{"formula": "interstitial H in amorphous InGaZnO4 (cooled at 3 K/ps)", "case": "mean over sites", "xc": "HSE06 (relaxed in HSE06)", "remark": "a learned potential made the glass; not checked against measurements; in r2SCAN it would probably ionise first at some sites", "ΔE‡ of the lowest-barrier H hop among metals, defect charge -1 [eV]": 0.69}
{"formula": "V_O in a-Ga-Zn-O (Ga:Zn = 1:5)", "case": "mean over sites", "xc": "HSE06", "remark": "a learned potential made the glass; not checked against measurements", "minimum activation energy for a single vacancy jump, charge state +2 [eV]": 0.78}
{"formula": "H interstitial in amorphous In-Ga-Zn-O (In:Ga:Zn = 2:1:3)", "case": "mean over sites", "xc": "HSE06 (relaxed in HSE06)", "remark": "a learned potential made the glass; not checked against measurements", "lowest single-hop barrier for proton transfer to another O, charge +1 [eV]": 0.56}
{"formula": "V_O+2H complex in a-InGaZnO (In:Ga:Zn = 1:3:2)", "case": "mean over sites", "xc": "HSE06 (relaxed in HSE06)", "remark": "a learned potential made the glass; not checked against measurements", "lowest one-step barrier height ΔE‡ for converting a pair of M–H species to H₂ (q = 0) [eV]": 1.41, "lowest single-step barrier from two metal-bound H atoms to one metal-bound H and a hydroxyl in charge state 0 [eV]": 1.48}